Computed values

Task: estimate the GGA-PBEsol result for Nb₂CrRu in Fm3̄m.
Answer: bulk modulus 246 GPa

Task: estimate the Stillinger-Weber (force field) result for Hg₂Zn₂SSe₃ in R3m.
Answer: bulk modulus 64 GPa

Task: estimate the GGA-PBEsol result for AgGa₂Ge in P4/mmm.
Answer: bulk modulus 77 GPa

Q: What does GGA-PBEsol give for AgInSnS₄ in I4̄?
A: The bulk modulus is 29 GPa.

Q: What does MACE-MPA-0+D3(BJ) (machine-learned potential) give for GeSn2S5Se in P3m1?
A: The bulk modulus is 38 GPa.

Task: estimate the GGA-PBEsol result for MgZn2In2O6 in R3m.
Answer: bulk modulus 137 GPa

Task: estimate the GGA-PBEsol result for BaPd₂Al₃ in P6/mmm.
Answer: bulk modulus 89 GPa

Q: What does MACE-MPA-0+D3(BJ) (machine-learned potential) give for Mg₄SSe₂Te in Pmm2?
A: The bulk modulus is 50 GPa.

Q: What does r²SCAN give for Pb₃Zn₂SeSTe₃ in Cm?
A: The bulk modulus is 24 GPa.

Q: What does HSE12s give for CaHfIr2Al in I-4m2?
A: The bulk modulus is 131 GPa.

Task: estimate the PET-OMAD-S (machine-learned potential) result for CdY₂ScN in P4/mmm.
Answer: bulk modulus 92 GPa

Task: estimate the PET-OMAD-S (machine-learned potential) result for LaMo₂Ga₂C in P4/mmm.
Answer: bulk modulus 145 GPa

Q: What does GGA-PBEsol give for BaSr₂CaS₄ in Cmmm?
A: The bulk modulus is 53 GPa.

Task: estimate the GGA-PBEsol result for MnNi₅ in P6̄m2.
Answer: bulk modulus 239 GPa

Q: What does PET-MAD-S 1.6 (machine-learned potential) give for BaAuZn₂Sn in I4mm?
A: The bulk modulus is 57 GPa.

Q: What does MACE-MPA-0 (machine-learned potential) give for VNb₂CN₂ in I4/mmm?
A: The bulk modulus is 293 GPa.

Task: estimate the HSE result for La₃AuCu₂ in P4/mmm.
Answer: bulk modulus 56 GPa

Task: estimate the HISS result for LiScSTe in P3m1.
Answer: bulk modulus 48 GPa

Q: What does HSE give for LiVN₂ in I4̄2d?
A: The bulk modulus is 94 GPa.

Task: estimate the WC result for CdZn₃S₃Se in Pmm2.
Answer: bulk modulus 79 GPa

Q: What does GGA-PBEsol give for LiBa₂CuSb₂ in P6̄m2?
A: The bulk modulus is 41 GPa.

Task: estimate the GGA-PBEsol result for Na₂In₂OSe₃ in C2.
Answer: bulk modulus 27 GPa

Q: What does MACE-MPA-0 (machine-learned potential) give for V₆C₃N in R3?
A: The bulk modulus is 292 GPa.

Task: estimate the GGA-PBEsol result for Mg₃BeN₂O in P4/mmm.
Answer: bulk modulus 131 GPa

Q: What does PET-OMAD-S (machine-learned potential) give for ZrMoTi₂Si₄ in Pm?
A: The bulk modulus is 157 GPa.

Q: What does GGA-PBEsol give for CoCuIn2 in Imm2?
A: The bulk modulus is 94 GPa.

Task: estimate the PET-MAD-S 1.6 (machine-learned potential) result for Mg₃HgS₃Te in Pmm2.
Answer: bulk modulus 52 GPa

Task: estimate the GGA-PBEsol result for SrNiBr6 in R-3m.
Answer: bulk modulus 17 GPa

Task: estimate the GGA-PBEsol result for CrFeCoSn in F4̄3m (remark: doubtful).
Answer: bulk modulus 168 GPa

Task: estimate the MACE-MPA-0 (machine-learned potential) result for Na₂TiWN₄ in I4̄.
Answer: bulk modulus 53 GPa

Q: What does WC give for MgWRh₂ in P4/mmm?
A: The bulk modulus is 178 GPa.

Q: What does SevenNet-0 (machine-learned potential) give for K3H2Cl in P-3m1?
A: The bulk modulus is 16 GPa.